With optB88-vdW//rev-vdW-DF2, we obtain for the reaction CH2CHCH* → CHCHCH* + H* on Co/Si-terminated CoSi2(110) (remark: the same calculation in rev-vdW-DF2 missed its lab check) an activation energy from the adsorbed reactant of 0.97 eV.
Calculations on CCHCHCCHC(C)O* dissociation into CCHCHCCHCO* and C* on Rh(211) with r2SCAN+rVV10//rev-vdW-DF2 (remark: the same calculation in rev-vdW-DF2 missed its lab check; the slab's lower magnetic state isn't used) yield an activation energy from the adsorbed reactant of 0.74 eV.
Calculations on the reaction cyclo[CH(Si)CHCHCHCH]* → (Cp)* + Si* on Co/Si-terminated CoSi(100) with optB88-vdW//rev-vdW-DF2 (remark: the same calculation in rev-vdW-DF2 missed its lab check) yield an activation energy from the adsorbed reactant of 0.29 eV.
With rev-vdW-DF2, we obtain for COH* dissociation into OH* and C* on the Si-terminated IrSi(011) surface (lattice parameters b < a < c) (remark: this method missed its lab check) an activation energy from the adsorbed reactant of 0.96 eV.
Calculations on MoOCl$_4$* dissociation into MoOCl$_3$* and Cl* on the Si-terminated (112) surface of tetragonal MoSi$_2$ with 19.4 preadsorbed Mo atoms per nm² (1.24 nm² cell) with rev-vdW-DF2 (remark: this method missed its lab check on clean surfaces' barriers; the surface itself rearranges; the layer rearranges into a lower form than its reference; an adsorbed state may be short-lived; it may split as it lands; the saddle has no imaginary mode on a rigid slab; an earlier saddle may be higher) yield an activation energy from the adsorbed reactant of 0.07 eV.
Calculations on the reaction MoO(acac)2(OH)* → MoO(acac)2* + OH* on Mo(110) (acac: acetylacetonate) with optB88-vdW//rev-vdW-DF2 (remark: the same calculation in rev-vdW-DF2 missed its lab check) yield an activation energy from the adsorbed reactant of 0.62 eV.
Calculations on the elementary step Al(N(CH$_3$)$_2$)F$_2$* → AlF$_2$* + N(CH$_3$)$_2$* over γ-TiAl(110) with Al termination with rev-vdW-DF2 (remark: this method missed its lab check) yield an activation energy from the adsorbed reactant of 0.97 eV and an apparent activation barrier, referenced to the gas-phase reactant of -1.55 eV.
Calculations on the reaction Ta(CH3O)3(NH2)* → Ta(CH3OH)(CH3O)2(NH)* on N-terminated ε-TaN(10-11) with rev-vdW-DF2 (remark: this method missed its lab check) yield an activation energy from the adsorbed reactant of 1.13 eV.
With RPBE//rev-vdW-DF2, we obtain for the reaction Ta(CH3CH(CH2)CH3)I4* → TaI4* + CH3CH(CH2)CH3* on Al-terminated Al3Ta(110) an activation energy from the adsorbed reactant of 0.09 eV.
With optB88-vdW//rev-vdW-DF2, we obtain for the dissociation step Mo(NH)F$_4$(ad) → MoF$_4$(ad) + NH(ad) on β-Mo$_2$N(001) with mixed Mo/N termination (remark: the same calculation in rev-vdW-DF2 missed its lab check) an activation energy from the adsorbed reactant of 1.49 eV.
Calculations on *CH$_3$CHO → *CH$_3$CO + *H on the Al/Co-terminated CoAl(110) facet with rev-vdW-DF2 (remark: this method missed its lab check) yield an activation energy from the adsorbed reactant of 0.02 eV and an apparent activation barrier, referenced to the gas-phase reactant of -1.50 eV.
Calculations on CH$_2$(ads) → CH(ads) + H(ads) on Ir(111) with a preadsorbed CH density of 7.8 nm⁻² (1.03 nm² cell) with rev-vdW-DF2 (remark: this method missed its lab check on clean surfaces' barriers) yield an activation energy from the adsorbed reactant of 0.28 eV and an E$_a$,rev (from separately adsorbed products) of 0.53 eV.